DFT results

NiSi thermal ALD with alternating Ni(CO)4 and Si3H8 pulses, Ni(CO)4 first, on NiSi(111) with mixed Ni–Si termination, doses: 10 Pa for 2 s then 100 Pa for 10 s, with 5 s purges
functional: a mean-field microkinetic model on optB88-vdW//rev-vdW-DF2 (worse than guessing on published processes)
remark: this model missed its lab check; growth from the precursor alone may be false; the model has no sink for the precursor's carbon, so any that stays limits growth; unlimited, CVD-like growth from an endless supply of gas, off the film's composition, with solid C favoured; the amount may depend on the film's assumed reach
net growth per cycle (GPC) of Ni at 300 °C: 61 atoms/nm²
net growth per cycle (GPC) of Si at 300 °C: 120 atoms/nm²
net growth per cycle (GPC) of Ni at 400 °C: 91 atoms/nm²
net growth per cycle (GPC) of Si at 400 °C: 180 atoms/nm²